Computed values

1. InGaAsBi (11-20) surface (space group R3m, rhombohedral), 4.5 Å thick film: DFT-PBE mean distance to the nearest neighbour 2.579 Å, distance between the film's outermost nuclei 3.060 Å, shortest distance between two atoms 2.475 Å
2. Al4As2PSb (space group Pm, monoclinic), neutral vacant P site (VP), 32 atoms/cell: DFT-PBE (remark: doubtful: the moment doesn't fit the electron count, so bands are partly filled on this k-mesh) calculated widest gap near the Fermi level 0.255 eV, calculated gap between filled and empty levels 0.000 eV
3. β-Nb2N, neutral interstitial O (O_{i}), 27-atom host supercell, N-rich regime: DFT-PBE formation energy -1.26 eV
4. TaW3S4Se4 (space group P3m1), neutral O interstitial, 36-atom cell: PBE+D3(BJ) largest shift of a host atom 1.366 Å
5. ordered Hf0.75Zr0.25O2 (space group Pmm2, orthorhombic), vanadium substituting for Hf (site 1 of 2), 1/6 substitution: DFT (LDA) (remark: doubtful) substitution energy 4.54 eV
6. AsPTe3 (space group C2/m, monoclinic): r2SCAN+D3(BJ) hole mass (harmonic mean over directions) 0.131 m_e
7. Bi8O8TeSe3 (space group C2/m, monoclinic): DFT-PBEsol (remark: doubtful: the gap is so narrow that the bands may be inverted) hole mass (harmonic mean over directions) 0.426 m_e
8. MgScGaO4 (space group R3m): DFT-PBEsol volume 11.2 Å³ per atom
9. HgTe (100) surface (space group I-4m2, tetragonal), 5.9 Å thick film: DFT-PBE calculated band gap 0.00 eV; vs experiment: bulk HgTe (F-43m): band gap = 0.0 eV (300 K)
10. B1 PbS: LAK (remark: doubtful: it includes the strain energy of another functional's geometry) formation energy -0.79 eV per atom; vs experiment: formation enthalpy = -98.3 kJ/mol (rocksalt, 300 K)
11. BaCaTa2O6 (space group Fm-3m, cubic): MACE-MPA-0 (machine-learned potential) formation energy -2.94 eV per atom
12. Sr2TiSnO6 (space group C2/m, monoclinic), neutral vacant Sr site (VSr), 30 atoms/cell: DFT-PBE mean outward shift of the defect site's first shell of neighbours 0.084 Å, largest shift of a host atom 0.247 Å